DFT results

When the removal of one surface atom as CCl4(g) on 4H-SiC(0001), with one H on each top Si atom, after replacing 6.1 H per nm² by Cl (0.98 nm² cell) is calculated with rev-vdW-DF2//r²SCAN+rVV10 (remark: not checked against measurements; an upper bound; on the hexagonally stacked one of this polytype's two terraces), the removal energy of the most easily removed site found, with surface species providing any ligands is 14.46 eV.

When the removal of one surface atom as WO2Cl2(g) on initially bare monoclinic WO3(001), after adsorbing 5.5 HCl per nm² (1.08 nm² cell) is calculated with RPBE//r²SCAN+rVV10 (remark: not checked against measurements; an upper bound), the removal energy of the most easily removed site found, with surface species providing any ligands is 0.78 eV.

When the removal of one surface atom as GaCl3(g) on GaN(0001), with NH2 on three in four of the top Ga atoms and NH3 on the rest, after adsorbing 5.7 HCl per nm² (1.05 nm² cell) is calculated with rev-vdW-DF2//r²SCAN+rVV10 (remark: not checked against measurements; a rebuilt layer, which a real surface needn't reach; an upper bound; the polar slab has an unscreened field), the removal energy of the most easily removed site found, with surface species providing any ligands is 3.49 eV.

We ran HSE06//r²SCAN+rVV10 on the removal of one surface atom as SiBr4(g) on asymmetric-dimer Si₀.₅Ge₀.₅(100)-p(2×2) dosed from the pristine state to 9.8 adsorbed Br per nm² (1.23 nm² slab cell) (remark: not checked against measurements; a rebuilt layer, which a real surface needn't reach; an upper bound; one random arrangement of the alloy) and found that its removal energy of the most easily removed site found, with surface species providing any ligands is 0.86 eV.